DFT results

We ran PBEsol on the (100) surface of bridgmanite (MgSiO3) (Pnma) (7.4 Å film) and found that its IP is 6.46 eV.
We ran PBE+D3(BJ) on wurtzite CdS(10-10) (3.6 Å thin film) and found that its IP is 5.80 eV. When CdS (P63mc) is measured, the ionisation energy is 7.21 eV.
We ran PBE on trigonal Mg2Cd2Se3Te(11-20) (P3m1) (6.6 Å thin film) and found that its IP is 5.82 eV.
When orthorhombic MgCd3O4(010) (Amm2) (8.6 Å thin film) is calculated with r2SCAN, the IP is 5.42 eV.
We ran PBE on β-Mg2Si(111) (11.0 Å thin film) and found that its IP is 3.31 eV.
We ran LDA on rhombohedral InGa2Al2As5(11-20) (R3m) (8.1 Å thin film) and found that its IP is 5.29 eV.
When orthorhombic Zn5S2Se2Te(100) (Imm2) (8.0 Å thin film) is calculated with HSE03, the IP is 5.63 eV.
We ran LDA on the (100) surface of GaAl4P5 (Imm2) (3.9 Å film) and found that its IP is 6.13 eV.
We ran LDA on a nanosheet of orthorhombic SnGeSSe (Pmc21) (2-layer) (remark: doubtful) and found that its IP is 4.84 eV.
When a nanosheet of Bi2Sb4Te6Se3 is calculated with PBEsol, the IP is 5.12 eV.
We ran PBEsol on a (0001) slab of Si3N4 (~7 Å thick, outermost N replaced by As) and found that its IP is 5.36 eV.
When a nanosheet of α-GaTe (1 monolayer) is calculated with PBE+D3(BJ) (remark: doubtful: the k-mesh, or the interpolation on it, may be too coarse), the IP is 4.93 eV. As measured, GaTe (C2/m) has an ionisation energy of 4.95 eV.